HSE06 run on A-La2O3, Bi-on-La substitution, lowest-energy configuration for each charge state (remark: not checked against measurements) finished: Fermi level above EV at which the stable charge state changes between +2 and 0, for a hydrostatic volume change of -1.5% = 1.360 eV, Fermi level above EV at which the stable charge state changes between +2 and 0, for a hydrostatic volume change of +1.5% = 1.414 eV, ε(+2/0) − E_VBM at -2% biaxial (001) strain = 1.438 eV, ε(+2/0) − E_VBM at +2% biaxial (001) strain = 1.257 eV, CTL (+2/0) from the valence band edge at -1% strain, [100] uniaxial loading, most favourable orientation = 1.362 eV, CTL (+2/0) from the valence band edge at +1% strain, [100] uniaxial loading, most favourable orientation = 1.369 eV
HSE06 run on α-quartz SiO2, defect pair of a P-on-Si substitution and a F-on-O substitution, lowest-energy configuration for each charge state (remark: not checked against measurements) finished: Fermi level above EV at which the stable charge state changes between 0 and -2, for a hydrostatic volume change of -1.5% = 7.383 eV, Fermi level above EV at which the stable charge state changes between 0 and -2, for a hydrostatic volume change of +1.5% = 7.415 eV, ε(0/-2) − E_VBM at -2% biaxial (001) strain = 7.380 eV, ε(0/-2) − E_VBM at +2% biaxial (001) strain = 7.390 eV, CTL (0/-2) from the valence band edge at -1% strain, [100] uniaxial loading, most favourable orientation = 7.395 eV, CTL (0/-2) from the valence band edge at +1% strain, [100] uniaxial loading, most favourable orientation = 7.376 eV
HSE06 run on 4H-SiC (space group P63mc, No. 186), defect pair of a C vacancy and a P-on-Si substitution, lowest-energy configuration for each charge state (remark: its two charges lie on unlike sites or axes; not checked against measurements) finished: Fermi level above EV at which the stable charge state changes between 0 and -1, for a hydrostatic volume change of -1.5% = 2.495 eV, Fermi level above EV at which the stable charge state changes between 0 and -1, for a hydrostatic volume change of +1.5% = 2.495 eV, ε(0/-1) − E_VBM at -2% biaxial (001) strain = 2.659 eV, CTL (0/-1) from the valence band edge at -1% strain, [100] uniaxial loading, most favourable orientation = 2.454 eV, CTL (0/-1) from the valence band edge at +1% strain, [100] uniaxial loading, most favourable orientation = 2.339 eV
HSE06 run on zinc-blende GaP, defect pair of a P vacancy and a N-on-P substitution, lowest-energy configuration for each charge state (remark: not checked against measurements) finished: Fermi level above EV at which the stable charge state changes between +3 and +1, for a hydrostatic volume change of -1.5% = 0.119 eV, Fermi level above EV at which the stable charge state changes between +3 and +1, for a hydrostatic volume change of +1.5% = 0.342 eV, charge transition level ε(+3/+1) relative to the VBM at +2% biaxial strain in the (001) plane, most favorable defect orientation = 0.247 eV, CTL (+3/+1) from the valence band edge at -1% strain, [110] uniaxial loading, most favourable orientation = 0.099 eV, CTL (+3/+1) from the valence band edge at +1% strain, [110] uniaxial loading, most favourable orientation = 0.235 eV
HSE06 run on wurtzite GaN (space group P63mc, No. 186), defect pair of an interstitial H atom and an Al-on-Ga substitution, lowest-energy configuration for each charge state (remark: not checked against measurements) finished: Fermi level above EV at which the stable charge state changes between +1 and -1, for a hydrostatic volume change of -1.5% = 2.741 eV, Fermi level above EV at which the stable charge state changes between +1 and -1, for a hydrostatic volume change of +1.5% = 2.801 eV, ε(+1/-1) − E_VBM at -2% biaxial (001) strain = 2.642 eV, ε(+1/-1) − E_VBM at +2% biaxial (001) strain = 2.741 eV, CTL (+1/-1) from the valence band edge at -1% strain, [100] uniaxial loading, most favourable orientation = 2.713 eV, CTL (+1/-1) from the valence band edge at +1% strain, [100] uniaxial loading, most favourable orientation = 2.751 eV
HSE06 run on 2H-AlN, defect pair of an Al vacancy and an Y-on-Al substitution, lowest-energy configuration for each charge state (remark: its two charges lie on unlike sites or axes; not checked against measurements) finished: Fermi level above EV at which the stable charge state changes between -2 and -3, for a hydrostatic volume change of -1.5% = 2.942 eV, Fermi level above EV at which the stable charge state changes between -2 and -3, for a hydrostatic volume change of +1.5% = 2.806 eV, ε(-2/-3) − E_VBM at -2% biaxial (001) strain = 3.490 eV, ε(-2/-3) − E_VBM at +2% biaxial (001) strain = 2.372 eV, CTL (-2/-3) from the valence band edge at -1% strain, [100] uniaxial loading, most favourable orientation = 2.970 eV, CTL (-2/-3) from the valence band edge at +1% strain, [100] uniaxial loading, most favourable orientation = 2.759 eV
HSE06 run on monoclinic HfO2 (space group P21/c, No. 14), As-on-Hf substitution, lowest-energy configuration for each charge state (remark: not checked against measurements) finished: Fermi level above EV at which the stable charge state changes between +1 and -1, for a hydrostatic volume change of -1.5% = 2.437 eV, Fermi level above EV at which the stable charge state changes between +1 and -1, for a hydrostatic volume change of +1.5% = 2.238 eV, ε(+1/-1) − E_VBM at -2% biaxial (001) strain = 2.718 eV, ε(+1/-1) − E_VBM at +2% biaxial (001) strain = 2.043 eV, ε(+1/-1) − E_VBM under [100] uniaxial stress at -1% strain = 2.410 eV, ε(+1/-1) − E_VBM under [100] uniaxial stress at +1% strain = 2.247 eV
HSE06 run on HfZrO4 (space group Pc), C on O's site next to a vacancy of O, an ordered alloy, in its lowest form at each charge (remark: its two charges lie on unlike sites or axes; not checked against measurements) finished: Fermi level above EV at which the stable charge state changes between +2 and 0, for a hydrostatic volume change of -1.5% = 2.967 eV, Fermi level above EV at which the stable charge state changes between +2 and 0, for a hydrostatic volume change of +1.5% = 2.960 eV, ε(+2/0) − E_VBM at -2% biaxial (001) strain = 2.888 eV, ε(+2/0) − E_VBM at +2% biaxial (001) strain = 3.035 eV, ε(+2/0) − E_VBM under [100] uniaxial stress at -1% strain = 2.910 eV, ε(+2/0) − E_VBM under [100] uniaxial stress at +1% strain = 3.009 eV